compound & system & functional & remark & result \\
\hline
the reaction CH3OH* → CH2OH* + H* on Ni(111) & - & optB88-vdW//rev-vdW-DF2 & the same calculation in rev-vdW-DF2 missed its lab check & E$_{a}$ from the adsorbed reactant 0.91 eV; apparent activation barrier, referenced to the gas-phase reactant 0.28 eV \\
the reaction Ru(cymene)(tmm)* → Ru(cymene)* + tmm* on Ru(0001) & cymene: p-cymene, tmm: trimethylenemethane & RPBE//rev-vdW-DF2 & the path may rise further; only an estimate, as no saddle converged; the reactant is unbound in this method, so this means little & E$_{a}$ from the adsorbed reactant 1.08 eV \\
the reaction CHC* → CH* + C* on Rh(111) precovered with 4.0 I per nm² & 1.01 nm² cell & r2SCAN+rVV10//rev-vdW-DF2 & the same calculation in rev-vdW-DF2 missed its lab check on clean surfaces' barriers; the saddle has no imaginary mode on a rigid slab; the barrier may be too low, as DFT didn't follow the whole path; the slab's lower magnetic state isn't used & E$_{a}$ from the adsorbed reactant 0.76 eV; reverse barrier referenced to the products adsorbed separately 1.28 eV; transition-state energy relative to that on the clean surface, both referenced to the gas phase 0.67 eV \\
dissociation of an adsorbed C6 chain into 2 adsorbed CCC fragments on the Si-terminated NbSi$_{2}$(10-12) surface & chain-C6: a chain of bare carbon atoms & RPBE//rev-vdW-DF2 & the surface itself rearranges & E$_{a}$ from the adsorbed reactant 1.50 eV \\
Ta(NH$_{2}$)F$_{3}$* → TaF$_{3}$* + NH$_{2}$* on the N-terminated ε-TaN(10-11) surface & - & rev-vdW-DF2 & this method missed its lab check & E$_{a}$ from the adsorbed reactant 0.69 eV \\
decomposition of adsorbed CH$_{3}$NH to adsorbed CH$_{3}$ and adsorbed NH on the Mo(111) surface & - & optB88-vdW//rev-vdW-DF2 & the same calculation in rev-vdW-DF2 missed its lab check & E$_{a}$ from the adsorbed reactant 1.56 eV \\
SiF$_{2}$* → SiF* + F* on the Si-terminated CoSi$_{2}$(111) surface & - & optB88-vdW//rev-vdW-DF2 & the same calculation in rev-vdW-DF2 missed its lab check & E$_{a}$ from the adsorbed reactant 1.04 eV; apparent activation barrier, referenced to the gas-phase reactant -0.90 eV \\
bond-breaking step that turns adsorbed CH$_{3}$N(CH$_{3}$)CH$_{2}$CH$_{2}$NCH$_{3}$ into adsorbed CH$_{3}$N(CH$_{3}$)CH$_{2}$CHNCH$_{3}$ plus hydrogen adatom on Ni/Si-terminated NiSi(111) & - & optB88-vdW//rev-vdW-DF2 & the same calculation in rev-vdW-DF2 missed its lab check & E$_{a}$ from the adsorbed reactant 1.30 eV \\
decomposition of surface-bound CH$_{3}$OH to surface-bound CH$_{2}$OH and hydrogen adatom on Co(0001) & - & rev-vdW-DF2 & this method missed its lab check & E$_{a}$ from the adsorbed reactant 0.86 eV; apparent activation barrier, referenced to the gas-phase reactant 0.29 eV \\
reaction Rh(CH3C(O)CC(CH3)O)(acac)* → Rh(acac)* + CH3C(O)CC(CH3)O* on Al/Rh-terminated RhAl(110) & acac: acetylacetonate & r2SCAN+rVV10//rev-vdW-DF2 & the same calculation in rev-vdW-DF2 missed its lab check; the barrier may be too low, as DFT didn't follow the whole path & E$_{a}$ from the adsorbed reactant 0.51 eV \\
rearrangement of surface-bound C6 from its cyclic to its open-chain isomer on the Ir (211) facet & chain-C6: a chain of bare carbon atoms, ring-C6: a ring of bare carbon atoms & optB88-vdW//rev-vdW-DF2 & the same calculation in rev-vdW-DF2 missed its lab check & E$_{a}$ from the adsorbed reactant 0.90 eV \\
CH$_{2}$CH(ads) → C$_{2}$H$_{2}$(ads) + H(ads) on Al-terminated θ-phase CuAl$_{2}$(001) & - & optB88-vdW//rev-vdW-DF2 & the same calculation in rev-vdW-DF2 missed its lab check & E$_{a}$ from the adsorbed reactant 1.17 eV \\
the reaction C2H6* → C2H5* + H* on Al/Sc-terminated Al3Sc(111) & - & RPBE//rev-vdW-DF2 & the reactant is unbound in this method, so this means little & E$_{a}$ from the adsorbed reactant 1.62 eV \\
reaction CH$_{2}$NH$_{2}$* → CH$_{2}$* + NH$_{2}$* on Si-terminated MnP-type RhSi(011) (axes b < a < c) & - & r2SCAN+rVV10//rev-vdW-DF2 & the same calculation in rev-vdW-DF2 missed its lab check & E$_{a}$ from the adsorbed reactant 0.90 eV \\
CH$_{2}$CH* → CH$_{2}$C* + H* on the Si-terminated Mo$_{5}$Si$_{3}$(110) surface & - & rev-vdW-DF2 & this method missed its lab check; the barrier may be too low, as DFT didn't follow the whole path & E$_{a}$ from the adsorbed reactant 0.75 eV \\
the reaction CH3N(CH3)CH2CHN(CH2)CH3* → CH3N(CH3)CH2CHN(CH2)CH2* + H* on Si-terminated NiSi2(111) & - & RPBE//rev-vdW-DF2 & the barrier may be too low, as DFT didn't follow the whole path & E$_{a}$ from the adsorbed reactant 0.64 eV \\
SiH$_{2}$F$_{2}$_ad → SiH$_{2}$F_ad + F_ad on δ-Ni$_{2}$Si (100) (Ni-terminated, axes b < a < c) & - & r2SCAN+rVV10//rev-vdW-DF2 & the same calculation in rev-vdW-DF2 missed its lab check; it probably has a faster way to split & E$_{a}$ from the adsorbed reactant 1.01 eV; apparent activation barrier, referenced to the gas-phase reactant -1.11 eV \\
splitting of chemisorbed SiCl$_{2}$I$_{2}$ into adsorbed SiCl$_{2}$I and an iodine adatom on Si-terminated WSi$_{2}$(112) with the tetragonal structure & - & rev-vdW-DF2 & this method missed its lab check; an adsorbate has partly split & E$_{a}$ from the adsorbed reactant 0.07 eV \\
splitting of AlH$_{2}$(CH$_{3}$)* into AlH$_{2}$* and CH$_{3}$* on the RuAl(100) surface with aluminum as the outermost layer & - & RPBE//rev-vdW-DF2 & - & E$_{a}$ from the adsorbed reactant 1.25 eV; apparent activation barrier, referenced to the gas-phase reactant -0.67 eV \\
reaction AlH(Me-amd)* → Al(Me-amd)* + H* on Al/Ir-terminated IrAl(110) & Me-amd: N,N'-dimethylacetamidinate & RPBE//rev-vdW-DF2 & a bond is so stretched that an adsorbate may be little more than its pieces & E$_{a}$ from the adsorbed reactant 0.20 eV \\
the reaction OSiO* → SiO* + O* on Si-terminated C54-TiSi2(111) & - & optB88-vdW//rev-vdW-DF2 & the same calculation in rev-vdW-DF2 missed its lab check; the surface itself rearranges & E$_{a}$ from the adsorbed reactant 0.46 eV \\
the reaction Mo((CH3)3CN)* → Mo(CH3C(CH2)(CH3)N)* + H* on Si-terminated Mo3Si(110) & - & r2SCAN+rVV10//rev-vdW-DF2 & the same calculation in rev-vdW-DF2 missed its lab check; the barrier may be too low, as DFT didn't follow the whole path & E$_{a}$ from the adsorbed reactant 0.92 eV \\
Si$_{3}$H$_{8}$(a) → SiH$_{3}$SiHSiH$_{3}$(a) + H(a) on Si-terminated t-MoSi$_{2}$(112) predosed to a coverage of 12.1 O atoms/nm² & lateral cell area: 1.24 nm² & rev-vdW-DF2 & this method missed its lab check on clean surfaces' barriers; the surface itself rearranges; the layer has a lower arrangement that the search missed; may include a further rebuilding of the surface & E$_{a}$ from the adsorbed reactant 1.23 eV; reverse barrier referenced to the products adsorbed separately 1.58 eV \\
surface reaction Mo(C$_{6}$H$_{6}$)(NH$_{2}$)(ads) → Mo(NH$_{2}$)(ads) + C$_{6}$H$_{6}$(ads) on Mo/N-terminated β-Mo$_{2}$N(001) & - & RPBE//rev-vdW-DF2 & DFT didn't follow the whole path & E$_{a}$ from the adsorbed reactant 0.97 eV \\